According to DFT-r2SCAN, magnesium iridium oxide (MgIr2O6) in P321, trigonal (remark: metallic, and in good metals electrons carry most of the heat) has a K/μ of 1.99, a longitudinal sound velocity of 6.47 km/s, a transverse sound velocity of 3.55 km/s, a mean sound speed of 3.96 km/s, a Debye temperature of 544 K and a glass limit of κ_lat of 1.6 W/m-K.
According to DFT-r2SCAN, intermetallic Ti6NbIn3 in P21/m, monoclinic has a 3d orbital population per Ti atom (occupied states) of 2.9, a titanium 3d band centre (filled states only, Fermi level at zero) of -1.23 eV, a 4d orbital population per Nb atom (occupied states) of 4.5, a niobium 4d band centre (filled states only, Fermi level at zero) of -1.38 eV, a 5s orbital population per In atom (occupied states) of 1.2 and an indium 5s band centre (filled states only, Fermi level at zero) of -6.10 eV.